{"formula": "wurtzite AlN", "sg": "P63mc", "case": "W atom occupying an Al lattice site, charge +2, spin 1/2, about Cs symmetry, nucleus: Al with 4 N at 1.85 to 1.99 Å, 3.05 Å from the atom with the most spin, mean of 2 alike", "xc": "HSE06", "remark": "the isotropic part lacks core polarization", "principal ²⁷Al hyperfine value (smallest in size) [MHz]": 6.75, "principal ²⁷Al hyperfine value (middle in size) [MHz]": 7.09, "principal ²⁷Al hyperfine value (largest in size) [MHz]": 8.95}
{"formula": "amorphous multicomponent oxide with In, Ga and Zn cations in a mole ratio of 1:3:6", "case": "O atom (neighbours Ga at 1.85 Å (which has 3 O), Zn at 2.02 Å (6 O), Zn at 2.17 Å (4 O), In at 2.25 Å (5 O); 2.42 Å from the defect) at an O vacancy with one H 2.8 Å away (charge 0; as H on metal; the missing O was bonded to 2 In, 1 Ga and 1 Zn; the metals nearest to the vacant site are In at 1.2 Å, Zn at 1.9 Å, Ga at 2.5 Å, In at 3.2 Å and Zn at 3.4 Å)", "xc": "LAK on r²SCAN geometries", "remark": "not checked against measurements; a learned potential made the glass; it may ionize in a larger cell; this form is never the stable one in HSE06", "isotropic ¹⁷O hyperfine coupling [MHz]": -47.6, "principal ¹⁷O hyperfine value (smallest in size) [MHz]": -40.6, "principal ¹⁷O hyperfine value (middle in size) [MHz]": -40.7, "principal ¹⁷O hyperfine value (largest in size) [MHz]": -61.4}
{"formula": "reaction Co(tmeda)Cl2* → Co(tmeda)Cl* + Cl* on Co(0001)", "case": "tmeda: tetramethylethylenediamine", "xc": "RPBE//rev-vdW-DF2", "remark": "this method puts whole depositions too far uphill; a bond is so stretched that an adsorbate may be little more than its pieces; a pose with a barely broken bond is lower", "reaction energy (each species adsorbed separately) [eV]": -0.02}
{"formula": "the transition state in the aqueous cleavage of the In-N bond of InCl2(H2O)-NHIn(OH)2(H2O) (a cluster model of InN) by acid hydrolysis with H3O⁺", "case": "3 further explicit waters, etchant at 1 mol/L, hydrolysis; at this point: In-N breaks and H transfer", "xc": "ωB97M-V/SMD//B3LYP-D4", "In-N Wiberg bond order (bond to the leaving group)": 0.12, "intrinsic atomic orbital charge on the central In [e]": 1.33, "intrinsic atomic orbital charge on the leaving N [e]": -1.02}